La2Ir3GaSi4 [P-4m2], at 1.5 GPa / DFT-HSE06 / computed E$_{gap}$ 0.00 eV
monoclinic gallium arsenide GaAs [P2/m] / DFT-PBEsol / mean As-site bond distance (CN = 12) 2.986 Å
monoclinic XeC$_2$O$_4$F$_2$ [C2/m], 6 GPa / rVV10 / maximum first-shell O–neighbour separation r$_{max}$ 1.170 Å / relative change in volume ΔV/V$_0$ -20.70 %
tetragonal BaRu$_2$SbP [I4mm] / DFT-PBEsol (remark: without LO-TO splitting) / top zone-centre optical mode 368 1/cm
tetragonal tungsten silicide W$_5$Si$_3$ [I4/mcm], 3 GPa / OFR2 / electronic density of states near the Fermi level (within about 0.4 eV) 0.558 states/eV per atom
K2NiF4-type Ca2GeO4 [I4/mmm], +1.5% biaxial strain in the (100) plane, other dimensions held / WC / hole effective mass (harmonic mean over directions) 1.265 m0
scheelite-type HfGeO$_4$, biaxially strained by +2.4% in the (110) plane, cell otherwise fixed / optB88-vdW / computed E$_{gap}$ 4.01 eV
B4 MgSe, -2.25% [1$\bar{1}$00] uniaxial strain, lateral dimensions fixed / DFT-PBEsol / mean nearest-neighbor separation 2.546 Å / minimum distance from Se to its nearest neighbors 2.546 Å / maximum first-shell Se–neighbour separation r$_{max}$ 2.559 Å